First-principles data

At the r2SCAN + Boltzmann transport level, pristine, atomically flat Ir(211) surface of fcc Ir (primitive in-plane cell) (remark: this method missed its lab check) shows a non-specularity 1 − p of electron scattering (0 if specular) of 0.680, a resistivity increase due to surface scattering times film thickness, per surface, for thick films, averaged over the direction of current flow of 4.62 μΩ cm nm, a surface-scattering contribution to the resistivity–thickness product per surface, thick-film limit, current along [011̄] of 3.61 μΩ cm nm, a surface-scattering contribution to the resistivity–thickness product per surface, thick-film limit, current along [11̄1̄] of 5.62 μΩ cm nm, a drift-momentum loss fraction 1 − p on electron scattering, as calculated before relaxation (specular = 0) of 0.689 and a thickness-normalized surface resistivity contribution, Δρ·t per surface, thick film, hypothetical perfectly diffuse surface of 6.79 μΩ cm nm.
According to LAK on r2SCAN geometries, an O atom (bonded to 2 Ga and 1 Zn; 3.06 Å from the defect) at an O vacancy (charge +2; the missing O was bonded to 2 Ga and 1 Zn; nearest metals Zn at 2.8 Å, Ga at 3.0 Å, Ga at 3.1 Å, Ga at 3.1 Å and Zn at 3.1 Å) in low-density amorphous InGaZnO₄ (5.24 g/cm³) (remark: such values missed their lab check; a learned potential made the glass; includes a lasting rearrangement of the glass) has a NQCC C_Q for ¹⁷O of 5.42 MHz.
At the DFT-r2SCAN level, cation-codoped polar orthorhombic ZrO₂ containing Al (6.25% of cation sites) and Ta (6.25% of cation sites) (cell and ions relaxed to zero stress, single Zr₂₈Al₂Ta₂O₆₄ SQS cell, single-domain state, 1 along the long axis, 3 along P measured from the fluorite phase) (remark: not checked against measurements) shows a stiffness tensor element c11 of 280 GPa, a stiffness tensor element c22 of 374 GPa, a stiffness tensor element c33 of 378 GPa, a stiffness tensor element c23 of 124 GPa, a stiffness tensor element c13 of 76 GPa and a stiffness tensor element c12 of 104 GPa.
At the PBEsol ΔSCF on r2SCAN+rVV10 geometries level, a surface O atom (bonded to 3 Al; 3.0 Å below the adsorbate-free surface's top heavy atom) beside reacted SiMe3Cl (split into C3H9Si (on O) and Cl (with no bond to the surface)) on non-crystalline Al₂O₃ carrying 7.2 OH per nm² of surface (adsorption density 0.90 nm⁻²) (remark: its lab check passed, but had no case like this; one small patch, and a learned potential made the glass; the surface is metastable, as it has a lower form; other products may be lower) shows an O 1s core ionization energy (relative to the vacuum level of the surface with no adsorbate, calibrated using one experimental peak) of 535.73 eV and an O 1s core-level shift with respect to the substrate line of -0.31 eV.
At the ωB97M-V//ωB97X-D3(BJ) level, gaseous MoO2(acac)⁻ (triplet, anion of: (acetylacetonato)dioxomolybdenum) (remark: the singlet is spin-contaminated, so the true gap is probably about twice this; a ground state's spin is unsure) shows a ΔE_elec(singlet − triplet) of 0.03 eV.
According to RPBE//rev-vdW-DF2, Al/Ni-terminated NiAl(110) with adsorbed PH₃ (remark: the same calculation in rev-vdW-DF2 missed its lab check) has an adsorbate binding energy (negative = attractive) of -0.46 eV.
According to DD-r2SCAN + one-dimensional multiphonon theory with HSE06 coupling, substitutional bismuth on the indium site (Bi_In) in c-In₂O₃ (on In bonded to 6 O at 2.19 Å on average, magnetization 1 μB per cell at charge +1 and 0 μB per cell at charge 0) (remark: from an extrapolated curve; near or past the s-wave limit, so it only shows fast capture; such values missed their lab check badly, and real capture can be far faster) has a direct nonradiative multiphonon electron capture cross section at T = 300 K, initial charge state +1 of 2.4e-13 cm².
At the harmonic transition-state theory on rev-vdW-DF2 level, SiBr₃I* → SiBr₂I* + Br* on the Si-terminated Mo₃Si(110) surface (remark: this method missed its lab check on barriers; DFT didn't follow the whole path) shows a log10 of the forward rate coefficient in s⁻¹ at 200 °C of 12.3, a log10 of the forward rate coefficient in s⁻¹ at 300 °C of 12.3, a log10 of the forward rate coefficient in s⁻¹ at 400 °C of 12.3, a log10(k_rev/s⁻¹) at 300 °C, per site at unit coverages of -2.3 and a log10 of the fraction of gas-phase collisions with the surface that lead to reaction at 300 °C of 0.0.
At the binary-encounter-Bethe (BEB) theory on Hartree-Fock orbitals with an ωB97M-V threshold level, gaseous MoO2MeCl (name: chloro(methyl)dioxomolybdenum) (remark: not checked against measurements; Hartree-Fock's electronic state may differ from DFT's) shows a total ionisation cross section σ_ion for 100 eV electrons of 11.5 Å², a total ionisation cross section σ_ion for 200 eV electrons of 9.61 Å², a total ionisation cross section σ_ion for 500 eV electrons of 5.87 Å² and a total ionisation cross section σ_ion for 1000 eV electrons of 3.61 Å².
According to HISS, substitutional nitrogen on the oxygen site (N_O) in β-Ga₂O₃ (C2/m) (3-coordinate O site, mean O–Ga bond length 1.87 Å, spin-only moments 1 μB (charge 0) and 0 μB (charge -1), charge -1 in a higher-lying local minimum) (remark: this method missed its lab check) has an acceptor ionization energy (−1/0) of 3.70 eV and an Ec − ε(−1/0) of 1.69 eV. Experiment gives Ga2O3 (β, C2/m) a defect level above the valence band of 0.165 eV (film, for N, acceptor).
At the optB88-vdW//rev-vdW-DF2 level, the splitting of surface-bound HCN into surface-bound CH and one nitrogen adatom on the silicon/titanium-terminated (131) face of C54 TiSi₂ (a-axis shortest, c-axis longest) (remark: the same calculation in rev-vdW-DF2 missed its lab check) shows a saddle-point energy with respect to the gaseous reactant of -1.42 eV.
At the PBE0-D3(BJ) level, the gas-phase reaction SnMe4 + HF → SnMe3F + CH4 (remark: not checked against measurements) shows a reaction enthalpy at 298 K of -95.7 kJ mol⁻¹ and a ΔS(298 K, 1 bar) for the reaction of 8 J/(mol K).
At the HSE06 (partly with r2SCAN force constants) + T-matrix and Boltzmann transport level, substitutional zinc on the carbon site (Zn_C) in 4H-CSi (4H, hex. C site, net charge -1, 1 unpaired spin, excl. free-carrier scattering, orientation avg.) (remark: the same calculation in r2SCAN missed its lab check on dopants that give free carriers; the defect's scattering is probably a little low; leaves out scattering by the defect's spin or reorientation; rough, as its electronic state depends on the k-points) shows a 300 K lattice thermal conductivity at a defect density of 1E17 cm-3 of 464 W/m·K, a lattice thermal conductivity κL (300 K, 1e18 defects/cm³) of 416 W/m·K, a κ_lat(300 K) at a defect concentration of 1×10¹⁹ cm⁻³ of 264 W/m·K and a κ_latt(300 K) at a defect concentration of 1×10²⁰ cm⁻³ of 100 W/m·K.
At the PBE0-D3(BJ) level, the gas-phase reaction AlFI2 → AlI2 + F (remark: not checked against measurements) shows a reaction enthalpy at 298 K of 597.2 kJ mol⁻¹ and a reaction entropy change, ΔSr, at 298 K and 1 bar of 137 J/(mol K).
According to transition-state theory on HSE06-D3(BJ)//r2SCAN+rVV10 with a CCSD(T) cluster correction, the reaction SiH2Cl2(g) → SiHCl2* + H* (dissociative adsorption) at two bonded surface atoms (bare Si and bare Si) on otherwise H-covered Si(110) (1.25 nm² cell) (remark: r2SCAN+rVV10 missed its lab check on barriers) has a base-10 logarithm of the per-site rate (s⁻¹, per free site) of barrier crossing from the gas at 1 Torr and 400 °C of 0.3, a base-10 logarithm of the per-site rate (s⁻¹, per free site) of barrier crossing from the gas at 1 Torr and 600 °C of 0.5, a base-10 logarithm of the per-site rate (s⁻¹, per free site) of barrier crossing from the gas at 1 Torr and 800 °C of 0.7, a base-10 logarithm of the per-site rate (s⁻¹, per free site) of barrier crossing from the gas at 1 Torr and 1000 °C of 0.8, a log10[k(400 °C)/s⁻¹], starting from the adsorbed state of 8.6 and a log10[k(600 °C)/s⁻¹], starting from the adsorbed state of 9.3.
At the r2SCAN with spin–orbit coupling + Boltzmann transport with a constant mean free path level, As₂Ti (Pnnm) (r2SCAN-optimized geometry with lattice parameters c < a < b) (remark: not checked against measurements) shows an orbital magnetoresistance with the field perpendicular to the current (three-axis average, field × mean free path = 100 T nm) of 3.1 %, an orbital magnetoresistance with the field perpendicular to the current (three-axis average, field × mean free path = 1000 T nm) of 78 %, a longitudinal orbital MR (three-axis average, field × mean free path = 100 T nm) of 0.89 % and a longitudinal orbital MR (three-axis average, field × mean free path = 1000 T nm) of 12 %.
According to r2SCAN+rVV10, Zn/Ta co-substituted wurtzite GaN with cation-site fractions of 4.17% Zn and 2.08% Ta (zero external stress, random alloy modelled by one Ga₄₅Zn₂TaN₄₈ SQS) (remark: not checked against measurements) has a unit-cell parameter a of 3.187 angstrom and a c-axis length of 5.183 angstrom.
At the rev-vdW-DF2 level, the CHCHCH adsorbate on the Ni/Si-terminated NiSi(111) slab with a pre-existing Si adlayer of 13.0 atoms nm⁻² (A = 1.16 nm²) (remark: this method missed its lab check on clean surfaces) shows a formation energy referenced to gas-phase CH₄ and H₂ of 2.73 eV and a change in adsorption energy relative to the clean surface (positive = weaker binding) of 0.29 eV.
According to HSE06 on r2SCAN geometries, an O atom (bonded to 1 In and 3 Zn; 3.33 Å from the defect) at an O vacancy (charge 0; the missing O was bonded to 1 In, 1 Ga and 1 Zn; nearest metals In at 1.9 Å, Zn at 2.0 Å, Ga at 2.0 Å, Zn at 3.2 Å and Zn at 3.3 Å) in amorphous indium gallium zinc oxide with an atomic ratio of In:Ga:Zn = 1:1:4 (remark: such values missed their lab check; a learned potential made the glass; it may ionize in a larger cell) has a NQCC C_Q for ¹⁷O of -2.05 MHz.
At the r2SCAN with spin–orbit coupling level, Au₃Y (Pmmn) (r2SCAN-relaxed structure, a < c < b) shows a ρ₀λ product along a (constant mean free path approximation) of 16.4 ×10⁻¹⁶ Ω m², a b-axis ρ₀λ figure of merit in the constant-mean-free-path approximation of 14.8 ×10⁻¹⁶ Ω m², a product of bulk resistivity and electron mean free path for current along c, with constant mean free path of 21.2 ×10⁻¹⁶ Ω m² and a resistivity times electron mean free path (same λ for all states, from the directional mean of the conductivity) of 17.1 ×10⁻¹⁶ Ω m².
At the r2SCAN+rVV10 level, N2H4 adsorbed on hydroxylated monoclinic HfO2(-111), with 2.3 terminal OH and 2.3 bridging OH per nm² (coverage 0.76 per nm², intact) shows a Bader charge on the adsorbate (net, positive for electron loss) of 0.08 e and a change in vacuum level on adsorption of -0.52 eV.
At the r2SCAN-D4/SMD//B3LYP-D4 with no outer waters level, [AlCl(H₂O)₅]²⁺ + Cl⁻ = [AlCl₂(H₂O)₄]⁺ + H₂O in aqueous solution (remark: the same calculation in ωB97M-V/SMD missed its lab check; the method's mean absolute error on like measurements is 8.8 log units; a structure keeps a stray imaginary mode) shows a log10 of the complex formation constant at 25 °C of 6.1.
At the PBE0-D3(BJ)/SMD//B3LYP-D4 level, H₂SO₄-induced splitting of Si(OH)₂F-OSiH₃ (SiO₂ model cluster) at its Si–O bond under aqueous conditions (1 M pre-complexed etchant, +3 explicit H2O, associative route) (remark: this method missed its lab check) shows an activation free energy at 25 °C (largest rise from the reactants or any earlier minimum) of 71.0 kJ mol⁻¹ and a log₁₀(k_TST/s⁻¹) per bond (25 °C, [preassociated etchant] = 1 M) of 0.4.
According to TASK on r2SCAN geometries, 4H-SiC (P63mc) with Sb on 2.08% of the Si sites (1.0×10²¹ cm⁻³) (periodic array of neutral dopants, site beside 4 C (hexagonal), at the undoped r2SCAN lattice, site symmetry 3m, no spin-orbit coupling) (remark: the same calculation in HSE06 missed its lab check; another form is close in energy, and other methods may prefer it) has a m*e,opt of the undoped host in the RBA at matched carrier density of 0.416 m_0 and an unscreened Drude plasma frequency of the pure host with equivalent rigid-band electron doping of 1.83 eV.